Calculated properties

HSE06 ΔSCF on r²SCAN+rVV10 geometries predicts that a C atom (in C16H41N4Ta; bonded to N and 3 C) of reacted Ta(NtBu)(NEt2)3 (turned into C16H41N4Ta (with H2 from the slab, on O)) on OH-terminated amorphous Al2O3 (7.2 OH nm⁻²) (adsorbed at an areal density of 0.45/nm²) (remark: its lab check passed, but had no case like this; one small patch, and a learned potential made the glass; the surface is metastable, as it has a lower form; other products may be lower) has a C 1s core-level binding energy (CLBE, from the surface's pre-adsorption vacuum level, aligned to one measured peak) of 290.87 eV. r²SCAN+rVV10 predicts that a gain peak (mostly the O-H stretch of OH bonded to Si) in the infrared difference spectrum (after less before, reacting groups only, field normal to the surface, 20 cm-1 line width) of the step Sn-O-H* + HfCl4 → Sn-O-HfCl3* + HCl (earlier: SnCl4 binds at O-H and loses Cl as HCl, then H2O replaces the grafted group's Cl with OH, releasing HCl (three times)) on Q³ α-cristobalite SiO2(101) surface (4.9 SiOH nm⁻²) (A_cell = 1.6 nm²) (remark: such values missed their lab check in r2SCAN+rVV10; the product may have lower forms) has an ω_harm of 3824 1/cm. CCSD(T)//ωB97X-D3(BJ) gives the gas-phase dissociation GeH3(NHtBu) → GeH3 + NHtBu (remark: not checked against measurements) a bond strength (BDE, 0 K) of 3.36 eV. r²SCAN gives the substitutional Co-S pair (both on Cu sites) in copper (Cu) (#225) (108-site supercell, pair separation 4.39 Å, lattice-site separation 4.37 Å, 2 common host neighbors) a shortest S-Cu interatomic distance of 2.56 Å and an off-center displacement of S of 0.01 Å. r²SCAN ΔSCF on r²SCAN+rVV10 geometries gives a Si atom (bonded to 4 F, and to O of the surface) of intact adsorbed SiF4 on fluorinated monoclinic HfO2(001), with 7.6 bridging F per nm² (coverage 0.95 per nm²) (remark: not checked against measurements; one of several forms of this termination; the surface is metastable, as it has a lower form; at best metastable, as a reacted form is lower) a shift in Si 2p3/2 core ionisation energy relative to silicon attached to 4 F in SiF4 gas of -2.07 eV, an initial-state contribution to the Si 2p3/2 core-level shift relative to Si bonded to 4 F in gas-phase SiF4 of -0.12 eV and a Si 2p3/2 final-state shift (screening part only) vs. Si bonded to 4 F in SiF4(g) of -1.95 eV. DD-r²SCAN gives Li on Ga's site next to interstitial Li in wurtzite GaN (P63mc) (in its lowest form at each charge) (remark: not checked against measurements) a P_min (q = 0), lowest principal value of the elastic dipole tensor P_ij (P > 0 for expansion) of 4.3 eV, a median of the three elastic dipole tensor eigenvalues for the defect with charge 0 (positive when the crystal tends to expand) of 7.8 eV and a largest principal value of the elastic dipole tensor in charge state 0 (positive for lattice expansion) of 10.3 eV. r²SCAN+rVV10 predicts that a shorted capacitor of polar (Pca21) ZrO2 (001) between Ru(0001) electrodes (8 cation planes thick, hcp Ru strained to fit the film, abrupt single-domain model, polarization counted from cubic fluorite) (remark: not checked against measurements; the electrode is strained by up to 5.5%) has an out-of-plane internal field E_int in the film (positive if parallel to the polarization) of 2.7 MV/cm. r²SCAN predicts that the Ag interstitial (Ag(i)) in B-niobium pentoxide (remark: this charge state isn't settled) has a r_min(Ag–O), charge state q = +3 of 1.98 Å.